Compound	Symmetry	System	Method	Surface energy per unit area [J/m²]
CuMnTe4O10	P42/nbc	(100) surface	r2SCAN+U	0.5
Ba2O13Ti6	C2/m	(201) surface	r2SCAN meta-GGA	1.0
HoNiGe3	Cmmm	(111) surface, no spin	r2SCAN meta-GGA	1.2
HgSe4SiTl2	I-42m	(110) surface	r2SCAN+rVV10	0.3
Ag5Ba	P6/mmm	(11-21) surface	r2SCAN meta-GGA	0.7
Ga3LaZn	I4mm	(110) surface	r2SCAN meta-GGA	1.0
FePt2	I4/mmm	(001) surface	r2SCAN meta-GGA	1.6
BeO2Zn	Pna21	(120) surface	r2SCAN meta-GGA	1.3
CeRh3B2	P6/mmm	(20-21) surface	r2SCAN meta-GGA	1.8
Al3TaZr4	I4/mcm	(101) surface	r2SCAN meta-GGA	2.0
CuGe3Sr	I4mm	(111) surface	r2SCAN meta-GGA	0.7
BMnY	Cmcm	(111) surface	r2SCAN meta-GGA	0.9
BeFe2Si	I4/mmm	(310) surface	r2SCAN meta-GGA	2.3
σ-Pt4Ta11	-	(111) surface	r2SCAN meta-GGA	2.8
Cd3Tb	P63/mmc	(10-10) surface	r2SCAN meta-GGA	0.8
Hf4Ru5In	R-3m	(10-14) surface	r2SCAN meta-GGA	2.6
AgLaNi	Cmcm	(170) surface, spin polarization neglected	r2SCAN meta-GGA	1.0
Ga2VZn	P4/mmm	(111) surface	r2SCAN+rVV10	0.9
C15 CaPt2	-	(211) surface	r2SCAN+rVV10	1.7
Co3Pb5Ge	C2/m	(001) surface	r2SCAN meta-GGA	0.6
La16Pd15Sb32Sn	I-42m	(101) surface	r2SCAN+rVV10	1.0
AgI4LiMg	I-4	(001) surface	r2SCAN meta-GGA	0.1
Ti2FeRu4RhB2	P2/m	(20-1) surface	r2SCAN meta-GGA	2.7
scheelite-type CaF4Zn	-	(112) surface	r2SCAN meta-GGA	0.6